DFT results

According to B3LYP-D4/C-PCM with no outer waters, the neutral complex [Ni(H2P2O7)(H2O)5] in water (octahedral, triplet, ligand bound by 1 phosphoryl O, protonated at phosphoryl O ×2; ligand, in any protonation state: pyrophosphate) has a maximum harmonic vibrational wavenumber of 3823 cm^-1.
At the B3LYP-D4/C-PCM with no outer waters level, aqueous [Ir(NH3)5(H2O)]³⁺ (octahedral, singlet) shows a maximum harmonic vibrational wavenumber of 3780 cm^-1.
At the B3LYP-D4/C-PCM with no outer waters level, the hydrated C3H5N2⁺ ion in solution (singlet, protonated at ring N ×2; ligand, in any protonation state: imidazole) shows a maximum harmonic vibrational wavenumber of 3582 cm^-1.
At the B3LYP-D4/C-PCM with no outer waters level, the neutral complex [Sb(C2O4)(OH)(H2O)] in water (distorted seesaw, singlet, ligand bound by 2 carboxyl O; ligand, in any protonation state: oxalate) shows a maximum harmonic vibrational wavenumber of 3800 cm^-1.
At the B3LYP-D4/C-PCM with no outer waters level, the aqueous species SrCl(H2O)7⁺ (eight-coordinate square antiprism, spin singlet) shows a maximum harmonic vibrational wavenumber of 3849 cm^-1.
At the B3LYP-D4/C-PCM with no outer waters level, the aqueous species Ru(C2H3O2)(H2O)5⁺ (octahedral, singlet, ligand bound by 1 carboxyl O; ligand, in any protonation state: acetate) shows a maximum harmonic vibrational wavenumber of 3808 cm^-1.
At the B3LYP-D4/C-PCM with no outer waters level, the neutral complex [WF5(OH)] in water (octahedral coordination, spin singlet) shows a maximum harmonic vibrational wavenumber of 3740 cm^-1.
At the B3LYP-D4/C-PCM with no outer waters level, aqueous [FeCl3(OH)]²⁻ (tetrahedral, quintet) shows a maximum harmonic vibrational wavenumber of 3798 cm^-1.
At the B3LYP-D4/C-PCM with no outer waters level, the neutral complex [Ti(H3SiO4)(OH)3(H2O)2] in water (distorted octahedral, singlet, ligand bound by 1 O, protonated at O ×3; ligand, in any protonation state: silicate) shows a maximum harmonic vibrational wavenumber of 3829 cm^-1.
According to B3LYP-D4/C-PCM with no outer waters, [WO2(C2H3O2)(OH)3]2- in aqueous media (distorted octahedral, singlet, ligand bound by 1 carboxyl O; ligand, in any protonation state: acetate) has a maximum harmonic vibrational wavenumber of 3822 cm^-1.
At the B3LYP-D4/C-PCM with no outer waters level, the neutral complex [Ni(NO3)(OH)(H2O)4] in water (octahedral, triplet, ligand bound by 1 O; ligand, in any protonation state: nitrate) shows a maximum harmonic vibrational wavenumber of 3825 cm^-1.
According to B3LYP-D4/C-PCM with no outer waters, the aqueous species In(C2H4NO2)2(H2O)2⁺ (octahedral, singlet, ligand bound by 2 amine N and 2 carboxyl O; ligand, in any protonation state: glycinate) has a maximum harmonic vibrational wavenumber of 3803 cm^-1.